Ga2BP3 in Imm2 (at 20 GPa) was studied in GLLB-SC, where its hole effective mass (harmonic mean over directions) equals 0.270 m_e.

Within DFT-LDA, tetragonal PbBi2Ca in P4/mmm (-0.5% axial strain in the [100] direction) is found to have a computed energy band gap of 0.0 eV.

Within MACE-MPA-0+D3(BJ) (machine-learned potential), triclinic ZrHf2Si3N8 in P1 (biaxial ε_∥ = -1%, (010) plane) is found to have a volume of 11 A^3/atom.

tetragonal In2PAs in P-4m2 was studied in GGA-PBE (remark: without LO-TO splitting), where its highest-frequency Γ mode without LO–TO splitting equals 302 cm^-1.